Computed values

With MACE-MPA-0 (machine-learned potential), we obtain for Ru2GeSi in P4/mmm a heat of formation of -0.4 eV atom⁻¹. Calculations on w-BN with r2SCAN+rVV10 (remark: doubtful: it includes the strain energy of another functional's geometry) yield a heat of formation of -1.4 eV atom⁻¹. Experiment gives BN (P63mc) a formation enthalpy of -262 kJ/mol (w-BN (wurtzitic), 298 K, derived from measured w-BN to h-BN transformation enthalpy, differential scanning calorimetry). Calculations on tetragonal TiHfCP in P4/mmm with DFT (PBEsol) yield a heat of formation of -0.7 eV atom⁻¹. With DFT (r2SCAN), we obtain for cubic Cu3Ir in Pm-3m a heat of formation of 0.1 eV atom⁻¹. Calculations on rock-salt LaSe with r2SCAN+rVV10 yield a heat of formation of -2.3 eV atom⁻¹. Experimentally, LaSe (Fm-3m) has a formation enthalpy of -405 kJ/mol, or -2.099 eV/atom (cubic, 298 K). With DFT (PBEsol), we obtain for trigonal TaWGe in P3m1 a heat of formation of 0.3 eV atom⁻¹. Calculations on tetragonal GaBP2 in P-4m2 with AM05 yield a heat of formation of -0.2 eV atom⁻¹. With DFT (PBEsol), we obtain for cubic Ca3SbCl3 in Pm-3m a heat of formation of -1.9 eV atom⁻¹. With DFT-LDA, we obtain for LaSc3P4 in Pm-3m a heat of formation of -1.4 eV atom⁻¹. Calculations on trigonal BaB2H2 in P-3m1 with DFT (PBE) yield a heat of formation of 0.1 eV atom⁻¹. Calculations on cubic NbRuSi in F-43m with DFT (PBEsol) yield a heat of formation of -0.3 eV atom⁻¹. Calculations on HfWN2 in P-6m2 with DFT (r2SCAN) yield a heat of formation of -1.0 eV atom⁻¹.